{"compound": "Ta2VB6", "space_group": "R-3m", "system": "neutral B interstitial, 36-atom cell, from the pure elements", "method": "GGA-PBE", "defect formation enthalpy ΔHf [eV]": 5.42}
{"compound": "ordered GaSb0.5As0.5", "space_group": "P3m1", "system": "neutral Sb monovacancy (site 1 of 3), 36-atom cell, from the pure elements", "method": "WC", "remark": "doubtful: it includes the strain energy of another functional's geometry", "defect formation enthalpy ΔHf [eV]": 2.63}
{"compound": "wurtzite cadmium selenide", "system": "neutral Cd monovacancy, 36-atom cell, Cd-rich", "method": "PBE+D3(BJ)", "remark": "doubtful: it includes the strain energy of another functional's geometry", "defect formation enthalpy ΔHf [eV]": 3.19}
{"compound": "ordered Sn0.5Ge0.5O2", "space_group": "Cmmm", "system": "neutral Sn-on-Ge antisite defect, 24-atom cell, from the pure elements", "method": "GGA-PBEsol", "defect formation enthalpy ΔHf [eV]": 0.06}
{"compound": "GaSe", "system": "neutral Se vacancy in a sheet, 36-atom cell, Se-rich", "method": "PBEsol+D3", "defect formation enthalpy ΔHf [eV]": 2.78}
{"compound": "β-zirconium nitride chloride", "system": "neutral Zr monovacancy, 24-atom cell, from the pure elements", "method": "PBE+D3(BJ)", "remark": "doubtful: the cells may be in different spin or electronic states, so their differences needn't come from the stated change", "defect formation enthalpy ΔHf [eV]": 12.35}
{"compound": "TaSiC2", "space_group": "P3m1", "system": "neutral C monovacancy (site 6 of 6), 36-atom cell, from the pure elements", "method": "rVV10", "remark": "doubtful: it includes the strain energy of another functional's geometry", "defect formation enthalpy ΔHf [eV]": 1.01}
{"compound": "ordered Ga0.5Al0.5P", "space_group": "Cm", "system": "neutral Al monovacancy (site 3 of 3), 36-atom cell, from the pure elements", "method": "PET-OMat-S (machine-learned potential)", "defect formation enthalpy ΔHf [eV]": 4.92}
{"compound": "rhombohedral chromium(III) chloride", "system": "neutral Cr monovacancy, 32-atom cell, Cl-rich", "method": "DFT-LDA", "remark": "doubtful: it includes the strain energy of another functional's geometry", "defect formation enthalpy ΔHf [eV]": -0.35}
{"compound": "AlIn2As2Sb", "space_group": "Imm2", "system": "neutral As-on-Sb antisite defect, 30-atom cell, from the pure elements", "method": "DFT-LDA", "remark": "doubtful: it includes the strain energy of another functional's geometry", "defect formation enthalpy ΔHf [eV]": -0.26}
{"compound": "NaZnAs", "space_group": "P4/nmm", "system": "neutral Na-on-As antisite, under +2.25% of biaxial strain in the (001) plane, 24-atom cell, from the pure elements", "method": "r2SCAN meta-GGA", "remark": "doubtful: it includes the strain energy of another functional's geometry", "defect formation enthalpy ΔHf [eV]": 3.28}
{"compound": "ordered In0.5Ga0.5P", "space_group": "Pmn2_1", "system": "neutral P monovacancy (next to 1 Ga and 3 In), under -2.25% of biaxial strain in the (001) plane, 32-atom cell, from the pure elements", "method": "r2SCAN meta-GGA", "remark": "doubtful: it includes the strain energy of another functional's geometry", "defect formation enthalpy ΔHf [eV]": 2.67}
{"compound": "rock-salt TiN", "space_group": "Fm-3m", "system": "neutral Ti vacancy, 32-atom cell, N-rich", "method": "PET-OMAD-S (machine-learned potential)", "defect formation enthalpy ΔHf [eV]": -0.30}
{"compound": "ordered Ta0.5Nb0.5C", "space_group": "P-3m1", "system": "neutral interstitial N atom, 32-atom cell, from the pure elements", "method": "GGA-PBEsol", "defect formation enthalpy ΔHf [eV]": 2.34}
{"compound": "Sr3AsCl3", "space_group": "Pm-3m", "system": "neutral Cl vacancy, 28-atom cell, from the pure elements", "method": "PET-OMat-S (machine-learned potential)", "defect formation enthalpy ΔHf [eV]": 4.54}
{"compound": "CdMnTi2O6", "space_group": "Pc", "system": "neutral Ti-on-Cd antisite, 40-atom cell, from the pure elements", "method": "GGA-PBEsol", "remark": "not the ground state", "defect formation enthalpy ΔHf [eV]": -2.90}
{"compound": "GaIn5N6", "space_group": "P3m1", "system": "neutral N vacancy (site 6 of 6), 36-atom cell, from the pure elements", "method": "GGA-PBE", "defect formation enthalpy ΔHf [eV]": 1.74}
{"compound": "ReSTe", "space_group": "I-4m2", "system": "neutral Re-on-S antisite defect, 24-atom cell, from the pure elements", "method": "MACE-MPA-0 (machine-learned potential)", "defect formation enthalpy ΔHf [eV]": 3.84}
{"compound": "Al3PAs2", "space_group": "C222", "system": "neutral Al-on-As antisite defect (site 1 of 3), 24-atom cell, from the pure elements", "method": "revPBE+D3", "remark": "doubtful: it includes the strain energy of another functional's geometry", "defect formation enthalpy ΔHf [eV]": 3.61}
{"compound": "ordered Hf0.75Zr0.25O2", "space_group": "P-42m", "system": "neutral Hf monovacancy (site 1 of 2), 24-atom cell, from the pure elements", "method": "MACE-MPA-0 (machine-learned potential)", "defect formation enthalpy ΔHf [eV]": 16.06}
{"compound": "InAl3C3 (indium aluminum carbide)", "space_group": "P-6m2", "system": "neutral C monovacancy (4-fold site), 28-atom cell, from the pure elements", "method": "MACE-MPA-0 (machine-learned potential)", "defect formation enthalpy ΔHf [eV]": -1.56}
{"compound": "dihafnium sulfide", "space_group": "P6_3/mmc", "system": "neutral Hf monovacancy, 24-atom cell, Hf-rich", "method": "PET-OMAD-S (machine-learned potential)", "defect formation enthalpy ΔHf [eV]": 2.74}
{"compound": "Ni3Sn intermetallic", "space_group": "Pmmn", "system": "neutral Ni monovacancy (site 2 of 2), 32-atom cell, Sn-rich", "method": "r2SCAN meta-GGA", "remark": "doubtful: it includes the strain energy of another functional's geometry", "defect formation enthalpy ΔHf [eV]": 0.41}
{"compound": "rock-salt scandium arsenide", "space_group": "Fm-3m", "system": "neutral native As interstitial, 32-atom cell, As-rich", "method": "GGA-PBE", "remark": "doubtful: it includes the strain energy of another functional's geometry", "defect formation enthalpy ΔHf [eV]": 4.72}